Within r2SCAN, NdIr2Si2 (I4/mmm) is found to have a V_zz(Si) of 1.25 ×10²¹ V/m² and a η_Q(Si) of 0.00. Y3SnS6 (Cmc21) was studied in r2SCAN, where its V_zz(Sn) equals 5.36 ×10²¹ V/m² and its η_Q(Sn) equals 0.70. Ga3Al (Cmmm) was studied in r2SCAN, where its V_zz(Al) equals -0.26 ×10²¹ V/m², its η_Q(Al) equals 0.23, its magnitude of the Al quadrupole coupling constant equals 0.923 MHz and its highest ν_NQR(Al) equals 0.274 MHz. Within r2SCAN, BaGd2O4 (Pnma) is found to have a V_zz(Ba) of -8.30 ×10²¹ V/m², a η_Q(Ba) of 0.07, a magnitude of the Ba quadrupole coupling constant of 47.4 MHz and a highest ν_NQR(Ba) of 23.7 MHz. Within r2SCAN+U, Li2W(PO4)2 (P2_1/c) is found to have a V_zz(Li) of -0.125 ×10²¹ V/m², a η_Q(Li) of 0.72, a magnitude of the Li quadrupole coupling constant of 0.121 MHz, a highest ν_NQR(Li) of 0.066 MHz, a V_zz(W) of -26.2 ×10²¹ V/m² and a η_Q(W) of 0.29. BaCuSb2 (Cmcm) was studied in r2SCAN+rVV10, where its V_zz(Ba) equals 1.38 ×10²¹ V/m², its η_Q(Ba) equals 0.31, its magnitude of the Ba quadrupole coupling constant equals 7.86 MHz, its highest ν_NQR(Ba) equals 3.99 MHz, its V_zz(Cu) equals 1.03 ×10²¹ V/m² and its η_Q(Cu) equals 0.44. Within r2SCAN, Zr2Nb2Ru (I4/mmm) is found to have a V_zz(Zr) of -1.86 ×10²¹ V/m², a η_Q(Zr) of 0.00, a magnitude of the Zr quadrupole coupling constant of 7.94 MHz, a highest ν_NQR(Zr) of 2.38 MHz, a V_zz(Nb) of 5.44 ×10²¹ V/m² and a η_Q(Nb) of 0.00. Sc3Ag4Ge2Si2 (Immm) was studied in r2SCAN, where its V_zz(Si) equals 2.66 ×10²¹ V/m² and its η_Q(Si) equals 0.56. Within r2SCAN, Ce2Co15Ga2 (R-3m) is found to have a V_zz(Ga) of 1.62 ×10²¹ V/m², a η_Q(Ga) of 0.00, a magnitude of the Ga quadrupole coupling constant of 6.71 MHz and a highest ν_NQR(Ga) of 3.36 MHz. Within r2SCAN+rVV10, K2CdTe2 (Ibam) is found to have a V_zz(Te) of -23.5 ×10²¹ V/m² and a η_Q(Te) of 0.17. Within r2SCAN, La5Rh3In2 (I2_13) is found to have a V_zz(Rh) of -15.2 ×10²¹ V/m², a η_Q(Rh) of 0.76, a V_zz(In) of 3.12 ×10²¹ V/m², a η_Q(In) of 0.00, a magnitude of the In quadrupole coupling constant of 58.2 MHz and a highest ν_NQR(In) of 9.70 MHz. NbZn4 (Imma) was studied in r2SCAN, where its V_zz(Nb) equals -5.42 ×10²¹ V/m², its η_Q(Nb) equals 0.10, its magnitude of the Nb quadrupole coupling constant equals 41.9 MHz and its highest ν_NQR(Nb) equals 6.98 MHz.